{"compound": "tetragonal WGeSi", "space_group": "I4mm", "method": "rSCAN", "remark": "doubtful: it includes the strain energy of another functional's geometry", "E_f [eV/atom]": -0.1}
{"compound": "monoclinic Ga2AlSb3", "space_group": "Cm", "system": "Va_Sb^× (next to 2 Al and 2 Ga), 30-atom cell", "method": "r2SCAN+D4", "computed widest band gap in the vicinity of the Fermi level [eV]": 0.370, "computed gap between the highest occupied and lowest unoccupied levels [eV]": 0.000}
{"compound": "tetragonal KLaFeTaO6", "space_group": "P4mm", "system": "Va_O^× (site 2 of 4), 30-atom cell", "method": "AM05", "remark": "not the ground state", "electronic density of states near the Fermi level (within about 0.4 eV) [states/eV per atom]": 0.282, "spin polarization P close to the Fermi level [%]": -76.92, "M_tot per cell [Bohr magnetons]": 11.12, "maximum local spin moment [Bohr magnetons]": 3.629}
{"compound": "Ti2GaAl", "space_group": "Pmmm", "system": "(110) surface, 11.6 Å film", "method": "GGA-PBE", "mean nearest-neighbour (NN) spacing [angstrom]": 2.778, "distance between the top and bottom atomic planes of the slab [angstrom]": 9.471, "separation of the closest pair of atoms [angstrom]": 2.756}
{"compound": "(10-10) rhombohedral NiFe surface", "space_group": "R-3m", "system": "5.0 Å film", "method": "GGA-PBEsol", "remark": "doubtful", "electronic density of states near the Fermi level (within about 0.2 eV) [states/eV per atom]": 1.070}
{"compound": "trigonal Ti3Ta3Al2C4", "space_group": "P3m1", "system": "Va_Al^× (next to 6 Al and 6 Ti), 48-atom cell", "method": "r²SCAN", "electronic density of states near the Fermi level (within about 0.4 eV) [states/eV per atom]": 0.404}
{"compound": "(11-20) ferroelectric LiTaO3 surface", "space_group": "R3c", "system": "5.1 Å film", "method": "GGA-PBEsol", "VBM depth below vacuum [eV]": 6.3}
{"compound": "(010) orthorhombic InAl2P2As surface", "space_group": "Imm2", "system": "12.0 Å film", "method": "GGA-PBEsol", "mean nearest-neighbour (NN) spacing [angstrom]": 2.402, "distance between the top and bottom atomic planes of the slab [angstrom]": 10.67, "separation of the closest pair of atoms [angstrom]": 2.350}
{"compound": "α-cristobalite SiO2", "space_group": "P41212", "system": "(100) surface, 5.0 Å film", "experiment": "SiO2 (amorphous): electron affinity = 0.9 eV (298 K)", "method": "GGA-PBEsol", "CBM depth below vacuum [eV]": 2.9}
{"compound": "trigonal AlBP2", "space_group": "P3m1", "method": "GGA-PBE", "computed VBM–CBM gap [eV]": 0.4}
{"compound": "Pt2S2SeTe", "space_group": "P3m1", "system": "neutral Pt interstitial, 24-atom cell, from the pure elements", "method": "LDA", "remark": "doubtful: it includes the strain energy of another functional's geometry", "ΔE_f [eV]": 1.7}
{"compound": "PbZnS2", "space_group": "R3m", "system": "(11-20) surface, 7.8 Å film", "method": "PET-MAD-S 1.6 (machine-learned potential)", "specific surface energy [J m-2]": 0.3}
{"compound": "FeRh", "system": "(110)-oriented film, about 11 Å thick, with Mg for the outermost Fe", "method": "GGA-PBE", "mean nearest-neighbour (NN) spacing [angstrom]": 2.542, "thickness d from the bottommost to the topmost atom [angstrom]": 9.082, "separation between a replacement atom and the closest atom in the rest of the thin film [angstrom]": 2.643}
{"compound": "Mg2CuAg3", "space_group": "R-3m", "method": "LDA", "remark": "doubtful: the cell and its end members may not have kept one structure", "MgCu2–MgAg2 mixing energy (Fd-3m endmembers as reference) [meV atom⁻¹]": 13.45}
{"compound": "Pb4SSe3", "space_group": "P4/mmm", "system": "neutral S vacancy, 32-atom cell", "method": "r²SCAN", "mean radial displacement of the defect's first coordination shell (positive outward) [angstrom]": -0.031, "largest displacement magnitude among host-lattice atoms [angstrom]": 0.128}
{"compound": "(010) orthorhombic ordered Zr0.5Ti0.5Si surface", "space_group": "Pmn21", "system": "6.8 Å film", "method": "PET-MAD-S 1.6 (machine-learned potential)", "specific surface energy [J m-2]": 2.7}